- ferroelectric orthorhombic hafnium(IV) oxide, N_O–N_O pair, charge -1, spin 1/2, on the O site with 3 Hf at a mean 2.10 Å and the O site with 4 Hf at a mean 2.18 Å, about C1 symmetry, nucleus: Hf with 6 O at 2.02 to 2.24 Å and 1 N at 2.17 Å, 2.17 Å from the atom with the most spin: HSE06 hybrid DFT (remark: this charge is never the stable one; the electron may be partly the host's own; the isotropic part lacks core polarization) isotropic hyperfine coupling constant of ¹⁷⁷Hf -18.9 MHz, ¹⁷⁷Hf anisotropic hyperfine parameter b (A∥ = a + 2b) -0.69 MHz
- HfZrO4 (space group Pc), Ti on Hf's site next to interstitial H, polar orthorhombic phase, Hf and Zr in alternate (001) planes, charge -2, spin 1/2, about C1 symmetry, nucleus: Hf with 1 H at 1.98 Å and 7 O at 2.06 to 2.49 Å, 3.61 Å from the atom with the most spin: r²SCAN on HSE06 geometries (remark: hardly checked against measurements for such a metal; the isotropic part lacks core polarization) isotropic hyperfine coupling constant of ¹⁷⁷Hf 0.40 MHz, ¹⁷⁷Hf anisotropic hyperfine parameter b (A∥ = a + 2b) 0.09 MHz